DFT results

* TaNb4In [C2/m]: DFT (r2SCAN) reflectance at 450 nm 52 %, reflectance at 550 nm 57 %, reflectance at 633 nm 57 %, reflectance at 650 nm 58 %
* orthorhombic Ga₄ZnMg [Pmmm]: DFT (r2SCAN) reflectance at 450 nm 88 %, reflectance at 550 nm 87 %, reflectance at 633 nm 86 %, reflectance at 650 nm 86 %
* rhombohedral Mo₃V₃Ge₂ [R32]: DFT (r2SCAN) reflectance at 450 nm 60 %, reflectance at 550 nm 61 %, reflectance at 633 nm 61 %, reflectance at 650 nm 61 %
* tetragonal Zn₁₁Sr [I4₁/amd]: DFT (r2SCAN) reflectance at 450 nm 74 %, reflectance at 550 nm 75 %, reflectance at 633 nm 73 %, reflectance at 650 nm 73 %
* trigonal Pt₂AgTe₃ [P-3m1]: DFT (r2SCAN) reflectance at 450 nm 53 %, reflectance at 550 nm 56 %, reflectance at 633 nm 54 %, reflectance at 650 nm 54 %
* CaCo4Sn6 [I-42m]: DFT (r2SCAN) reflectance at 450 nm 50 %, reflectance at 550 nm 51 %, reflectance at 633 nm 51 %, reflectance at 650 nm 51 %
* 211 MAX phase AlZr₂C: DFT (r2SCAN) reflectance at 450 nm 47 %, reflectance at 550 nm 40 %, reflectance at 633 nm 45 %, reflectance at 650 nm 46 %
* monoclinic InRhLi₄ [P2₁/m]: DFT (r2SCAN) reflectance at 450 nm 57 %, reflectance at 550 nm 59 %, reflectance at 633 nm 64 %, reflectance at 650 nm 64 %